Computed values

Crystal & Space group & Case & Theory & Shortest Be–Be bond length at peak stress among bonds present in the unstrained crystal [angstrom] & d$_{max}$(Be–Be) at peak stress over the neighbour pairs of the undeformed lattice [angstrom] \\
\hline
hexagonal beryllium (Be) & P6$_{3}$/mmc, no. 194 & sheared along [1$\bar{1}$00] on (0001), cell otherwise free to relax & r2SCAN & 2.13 & 2.46 \\